DFT results

Formula  System  Theory  Remark  Result
bare W(110)  reaction MoCl5 → MoCl4* + Cl* at a full inhibitor layer of (3-aminopropyl)triethoxysilane (bound by APTES → SiC7H18NO2* + C2H5O*; 1.3 per nm²), 1.48 nm² cell  optB88-vdW//r2SCAN+rVV10  not checked against measurements; other bonds change too; the reference layer relaxed to a lower form  reaction energy from the separated reactants to the adsorbed products -4.29 eV
low-cristobalite SiO₂(101) carrying 4.9 single (non-geminal) silanols per nm²  reaction O-H* + HfCp(NMe2)3 → O-Hf(C5H5)(NMe2)2* + HNMe2 (HfCp(NMe2)3 = (cyclopentadienyl)tris(dimethylamido)hafnium), 1.63 nm² cell  HSE06-D3(BJ)//r2SCAN+rVV10  not checked against measurements  reaction energy from the separated reactants to the adsorbed products -2.25 eV; overall energy change of reaction from isolated reactants to isolated products -1.67 eV; reaction energy for desorption of the gaseous product 0.58 eV
bare copper(111)  bis(ethylcyclopentadienyl)ruthenium adsorbed on a full inhibitor layer of butyl(dimethylamino)dimethylsilane (bound by SiMe2(nBu)(NMe2) → SiC8H20N* + ½ H2; 1.3 per nm²), less one molecule per cell,, 1.48 nm² cell  r2SCAN+rVV10  -  nearest-neighbor distance from the molecule's H to surface Cu 2.71 Å; precursor Ru height relative to the top of the undisturbed layer (highest heavy atom) -0.2 Å; net Bader charge on the adsorbed molecule -0.07 e
bare Ru(0001)  reaction C2H5S* + H2O → C2H6S + OH* at a full inhibitor layer of diethyl sulfide (bound by Et2S → C2H5S* + C2H5*; 2.5 per nm²), 1.57 nm² cell, gas at 10 Pa  transition-state theory on rev-vdW-DF2//r2SCAN+rVV10  r2SCAN+rVV10 missed its lab check on layers' densities and losses; the reference surface relaxed to a lower form  activation energy for reaction out of the adsorbed state from the Arrhenius equation at 250 °C 0.98 eV; log10 of the surface reaction rate constant relative to the adsorbed state, k in s⁻¹, T = 250 °C 2.9; base-10 logarithm of the reverse rate coefficient in s⁻¹ at 250 °C 12.4; kB T² d ln k_des/dT for the gaseous product at 250 °C 1.07 eV; base-10 logarithm of the product desorption rate constant in s⁻¹ at 250 °C 7.5; log10 γ (γ = reaction probability per collision) at 250 °C -15.6